[BEEF-vdW] Cu6PbSe8W [#216] (remark: doubtful: it includes the strain energy of another functional's geometry): ΔHf = -0.24 eV/atom
[DFT (PBEsol)] Bi3O2Sr7 [#139]: ΔHf = -1.54 eV/atom
[SevenNet-0 (machine-learned potential)] Sr3Nb2O8 [R-3m]: ΔHf = -2.86 eV/atom
[DFT (r2SCAN)] Ti2CoPd [P4/mmm]: ΔHf = -0.40 eV/atom
[DFT (r2SCAN)] CeNiSi [#194]: ΔHf = -0.75 eV/atom
[AM05] AuPd2PtZn [#63] (remark: doubtful: it includes the strain energy of another functional's geometry): ΔHf = -0.24 eV/atom
[WC] CTi2Zr [#65] (remark: doubtful: it includes the strain energy of another functional's geometry): ΔHf = -0.45 eV/atom
[DFT (r2SCAN)] Bi3O9Ru2Sc [#12] (remark: doubtful: it includes the strain energy of another functional's geometry): ΔHf = -1.41 eV/atom
[r2SCAN+D3(BJ)-ATM] Au6PdSn [#139]: ΔHf = -0.10 eV/atom
[PET-OMAD-S (machine-learned potential)] Al2InPtSi2Sr3 [#38]: ΔHf = -0.54 eV/atom
[DFT (PBEsol)] Ru6CoAu [Pm-3]: ΔHf = 0.55 eV/atom
[PET-OMat-S (machine-learned potential)] CoMnRhTa [#119] (remark: doubtful: it relaxed to a cell whose proportions differ from the given one's by over 8%): ΔHf = -0.24 eV/atom
[PET-OMat-S (machine-learned potential)] Co5Si4W [#123]: ΔHf = -0.36 eV/atom
[DFT (r2SCAN)] C4NbV5 [#83]: ΔHf = -0.35 eV/atom
[DFT (PBEsol)] As4LaY3 [#65]: ΔHf = -1.56 eV/atom
[DFT (PBEsol)] Ti3Co5Al2 [P4/mmm]: ΔHf = -0.50 eV/atom
[DFT (r2SCAN)] LiNiY [#51]: ΔHf = -0.17 eV/atom
[hybrid DFT (HSE06)] Bi2CdSr2 [#36] (remark: doubtful: it includes the strain energy of another functional's geometry): ΔHf = -0.84 eV/atom
[MACE-MPA-0 (machine-learned potential)] Ca3Zn [Cmcm]: ΔHf = -0.14 eV/atom
[DFT (PBEsol)] CuMg7O8 [#166]: ΔHf = -2.51 eV/atom
[optB86b-vdW] Cr2Mo4Nb3 [#164] (remark: doubtful: it includes the strain energy of another functional's geometry): ΔHf = 0.02 eV/atom
[hybrid DFT (HSE06)] Al2In4Sr3 [#12]: ΔHf = -0.41 eV/atom
[PET-OMAD-S (machine-learned potential)] AsB4N3 [#38]: ΔHf = -0.41 eV/atom
[PET-OMat-S (machine-learned potential)] Co2Ga2Ge [#164]: ΔHf = -0.26 eV/atom
[DFT (r2SCAN)] Be2Sn2P3As [C2]: ΔHf = -0.29 eV/atom
[MACE-MPA-0 (machine-learned potential)] Cu5Cd2Al [I4/mmm]: ΔHf = -0.04 eV/atom
[DFT (PBEsol)] Al2MgO6Zr [#164]: ΔHf = -2.97 eV/atom
[rVV10] C24H15NF6O8S8 [#2]: ΔHf = -0.31 eV/atom
[DFT (PBEsol)] Mo2Ta [#65]: ΔHf = -0.15 eV/atom
[MACE-MPA-0 (machine-learned potential)] LaNaO6Zr2 [#31]: ΔHf = -3.31 eV/atom
[SevenNet-0 (machine-learned potential)] MoPd2 [#71]: ΔHf = -0.13 eV/atom
[r2SCAN+rVV10] PtS6SnV [#156]: ΔHf = -0.68 eV/atom